We ran r2SCAN+rVV10 on SrSnBi (space group Cmcm, #63) and found that its layer-to-layer distance in the crystal is 9.56 Å and its min. interlayer contact length is 3.60 Å.
We ran HSE06 on the point defect Li(Mg) in ordered MgSe0.8S0.2 (space group Immm, #71) (2a (0, 0, 0)) (remark: further charges may be stable) and found that its ε(−1/0) − E_v is 0.03 eV and its E_c − ε(−1/0) is 2.67 eV.
When a statistically disordered mixed crystal of Zn0.5Mg1.5PN3 (space group Cmc21, #36) is calculated with r2SCAN, the V/N is 11 Å³/atom.
We ran r2SCAN on SrCa(O2)2 (space group C2) and found that its formation energy from the elements is -2.1 eV/atom.